According to DFT (r2SCAN), NdOs2Si2 in I4/mmm has a volume per atom of 17.4 Å³ per atom.
According to DFT (r2SCAN), FeAlGe in P4/nmm has a volume per atom of 14.5 Å³ per atom.
At the DFT (r2SCAN) level, NbVW2 in Immm shows an average net Bader charge per Nb atom of 0.49 e, an average net Bader charge per V atom of 0.62 e and an average net Bader charge per W atom of -0.56 e.
At the DFT (r2SCAN) level, BaMnNiAs2 in I-4m2 shows a Mn magnetic moment of 3.57 Bohr magnetons, a Ni magnetic moment of -0.52 Bohr magnetons and an As magnetic moment of -0.12 Bohr magnetons.
According to DFT (r2SCAN), Nb2Rh5Pt5 in C2/m has a theoretical E_g of 0.00 eV.
According to r²SCAN+rVV10 shifted to the HSE06 gap, RbNaTeBr6 in P312 has a n_o(589 nm) of 2.22 and a refractive index along the c axis at 589 nm of 2.21.
At the DFT (r2SCAN) level, Ag3IrF7 in Cm shows a ratio of bulk modulus to shear modulus of 5.36, a v_l of 2.82 km/s, a transverse sound velocity of 1.09 km/s, an average speed of sound of 1.24 km/s, a Θ_D of 151 K and a minimal lattice thermal conductivity (k_min) of 0.47 W/mK.
According to r²SCAN+U, NiPtCrO6 in P-31c has a density of states at the Fermi energy of 0.33 per eV per atom.
At the DFT (r2SCAN) level, ZrFeIr in Imma shows a Fe-projected spin moment magnitude from a calculation with spin-orbit coupling of 2.79 Bohr magnetons.
According to DFT (r2SCAN), Y3NiGa3Ge2 in P-62m has a bulk modulus B_0 of 89 GPa.
At the r²SCAN+rVV10 level, Sr8P5Se in I-4 shows a shear modulus of 26.3 GPa, a Young modulus of 65.8 GPa, a transverse contraction ratio of 0.25, a crystal density of 3.94 g cm⁻³, a bulk modulus of elasticity of 44.4 GPa and a universal anisotropy index A^U of 0.38.
At the DFT (r2SCAN) level, Fe2NiGa in I4/mmm shows a real part of the dielectric function at 633 nm of -6.8 and an imaginary part of the relative permittivity at 633 nm of 17.
At the r²SCAN+rVV10 level, Hf2Zr3P2Te4 in R-3m shows a Hf 5d contribution to N(E_F) in states per eV per Hf atom of 0.28, a Zr 4d contribution to N(E_F) in states per eV per Zr atom of 0.53, a P 3p contribution to N(E_F) in states per eV per P atom of 0.044, a Te 5s contribution to N(E_F) in states per eV per Te atom of 0.006 and a Te 5p contribution to N(E_F) in states per eV per Te atom of 0.096.
According to DFT (r2SCAN), RbNa2B6O10Br in Pnma has a Br 4p orbital occupancy per atom of 5.7 and a centroid of the occupied Br 4p PDOS (E_VBM = 0) of -0.15 eV.
At the DFT (r2SCAN) level, NiRu5 in Amm2 shows a Ni–Ru nearest-neighbor distance of 2.59 Å and a Ru–Ru nearest-neighbor distance of 2.60 Å.
According to r²SCAN+U, Sr6YFe(BO3)6 in R-3 has an EFG tensor eigenvalue V_zz for Sr of -5.10 ×10²¹ V/m², a quadrupole asymmetry parameter for strontium of 0.69, a size of the Sr NMR quadrupolar coupling C_Q of 37.6 MHz, a frequency of the uppermost Sr NQR line of 6.02 MHz, an EFG tensor eigenvalue V_zz for Y of -3.66 ×10²¹ V/m² and a quadrupole asymmetry parameter for yttrium of 0.00.